DFT results

According to r²SCAN, with independent particles, the Tb-Ir-Ag compound Tb₄IrAg (space group F4̄3m, no. 216) (gap: HSE06, wavelength: 193, period: 100, width: 30, height: 150) has a film's refractive index n at 193 nm of 1.27 and a film's extinction coefficient k at 193 nm of 1.69. At the r²SCAN+U, with independent particles level, vanadium molybdenum oxide (VMo₂O₆) (space group P4₂/mnm, no. 136) (gap: HSE06, wavelength: 193, period: 100, width: 30, height: 250) shows a film's refractive index n at 193 nm of 2.13 and a film's extinction coefficient k at 193 nm of 1.26. According to r²SCAN+U with the gap of VASP's G0W0 from r²SCAN, with independent particles, strontium vanadium oxide (SrV₂O₅) (space group Pmmn, no. 59) (gap: G0W0, wavelength: 193, period: 100, width: 30, height: 150) has a film's refractive index n at 193 nm of 2.57 and a film's extinction coefficient k at 193 nm of 0.88. At the r²SCAN, with independent particles level, hexagonal Laves phase ReBe₂ (gap: HSE06, wavelength: 193, period: 100, width: 30, height: 150) shows a film's refractive index n at 193 nm of 1.57 and a film's extinction coefficient k at 193 nm of 1.98. According to r²SCAN+U with the gap of HSE06, with independent particles, scandium vanadium oxide (Sc₃VO₆) (space group Ia3̄, no. 206) (gap: HSE06, wavelength: 193, period: 100, width: 30, height: 150) has a film's refractive index n at 193 nm of 2.63 and a film's extinction coefficient k at 193 nm of 0.23. According to r²SCAN with the gap of VASP's r²SCAN+rVV10, with independent particles, α-Bi₂Te₃ (gap: own, wavelength: 193, period: 100, width: 30, height: 150) has a film's refractive index n at 193 nm of 1.34 and a film's extinction coefficient k at 193 nm of 0.92. At the r²SCAN, with independent particles level, CsCl-type ScZn (gap: HSE06, wavelength: 193, period: 100, width: 30, height: 150) shows a film's refractive index n at 193 nm of 1.37 and a film's extinction coefficient k at 193 nm of 2.88. According to PBEsol, with independent particles, In₄SbS₈ (space group Cm, no. 8) (gap: HSE06, wavelength: 193, period: 100, width: 30, height: 150) has a film's refractive index n at 193 nm of 1.92 and a film's extinction coefficient k at 193 nm of 1.86. At the r²SCAN, with independent particles level, barium indium oxide (Ba₃InO) (space group Imma, no. 74) (gap: HSE06, wavelength: 193, period: 100, width: 30, height: 150) shows a film's refractive index n at 193 nm of 1.03 and a film's extinction coefficient k at 193 nm of 0.85. According to r²SCAN with the gap of G0W0 from r²SCAN, with independent particles, cobalt aluminum oxide (CoAl₃O₆) (space group R3, no. 146) (gap: G0W0, wavelength: 193, period: 100, width: 30, height: 150) has a film's refractive index n at 193 nm of 1.97 and a film's extinction coefficient k at 193 nm of 1.05. At the r²SCAN with the gap of HSE06, with independent particles level, aluminum germanide (Al₆Ge₅) (space group R3̄c, no. 167) (gap: HSE06, wavelength: 193, period: 100, width: 30, height: 300) shows a film's refractive index n at 193 nm of 0.62 and a film's extinction coefficient k at 193 nm of 2.55. At the r²SCAN, with independent particles level, MnP-type CrP (gap: HSE06, wavelength: 193, period: 100, width: 30, height: 150) shows a film's refractive index n at 193 nm of 2.51 and a film's extinction coefficient k at 193 nm of 2.89. At the PBEsol, with independent particles level, Cu (gap: HSE06, wavelength: 193, period: 100, width: 30, height: 150) shows a film's refractive index n at 193 nm of 1.11 and a film's extinction coefficient k at 193 nm of 1.59. At the r²SCAN, with independent particles level, the Ba-Rh-Bi compound BaRhBi (space group C2/m, no. 12) (gap: HSE06, wavelength: 193, period: 40, width: 12, height: 150) shows a film's refractive index n at 193 nm of 1.52 and a film's extinction coefficient k at 193 nm of 1.84. According to r²SCAN, with independent particles, Co2FeGa (space group Fm-3m) (gap: HSE06, wavelength: 193, period: 100, width: 30, height: 150) has a film's refractive index n at 193 nm of 1.71 and a film's extinction coefficient k at 193 nm of 1.54. According to r²SCAN+rVV10 with the gap of G0W0 from r²SCAN, with independent particles, Si₂BAs (space group I4̄2d, no. 122) (gap: G0W0, wavelength: 193, period: 100, width: 30, height: 150) has a film's refractive index n at 193 nm of 2.12 and a film's extinction coefficient k at 193 nm of 3.30. At the PBEsol, with independent particles level, Ni5SnSe2 (space group I4/mmm) (gap: HSE06, wavelength: 193, period: 100, width: 30, height: 150) shows a film's refractive index n at 193 nm of 1.81 and a film's extinction coefficient k at 193 nm of 1.44. At the PBEsol, with independent particles level, mercury bismuth antimonide (HgBiSb) (space group Cm, no. 8) (gap: HSE06, wavelength: 193, period: 100, width: 30, height: 150) shows a film's refractive index n at 193 nm of 0.90 and a film's extinction coefficient k at 193 nm of 1.77. At the r²SCAN, with independent particles level, CaFe2Si2 (space group I4/mmm) (gap: HSE06, wavelength: 193, period: 100, width: 30, height: 150) shows a film's refractive index n at 193 nm of 1.81 and a film's extinction coefficient k at 193 nm of 1.56. According to PBEsol, with independent particles, copper nickel selenide (Cu₂Ni₃Se₈) (space group C2/m, no. 12) (gap: HSE06, wavelength: 193, period: 100, width: 30, height: 150) has a film's refractive index n at 193 nm of 1.89 and a film's extinction coefficient k at 193 nm of 1.70. According to r²SCAN, with independent particles, Sb2Te3 (space group R-3m) (gap: HSE06, wavelength: 193, period: 100, width: 30, height: 150) has a film's refractive index n at 193 nm of 1.58 and a film's extinction coefficient k at 193 nm of 1.30. At the PBEsol, with independent particles level, V12AuGa3 (space group Pmmm) (gap: HSE06, wavelength: 193, period: 100, width: 30, height: 150) shows a film's refractive index n at 193 nm of 1.39 and a film's extinction coefficient k at 193 nm of 2.33. According to r²SCAN, with independent particles, the Mn-Co-Al compound MnCoAl₅ (space group Cmcm, no. 63) (gap: HSE06, wavelength: 193, period: 100, width: 30, height: 150) has a film's refractive index n at 193 nm of 1.17 and a film's extinction coefficient k at 193 nm of 2.65. According to r²SCAN, with independent particles, C49-TiSi₂ (gap: HSE06, wavelength: 193, period: 100, width: 30, height: 150) has a film's refractive index n at 193 nm of 1.87 and a film's extinction coefficient k at 193 nm of 3.18.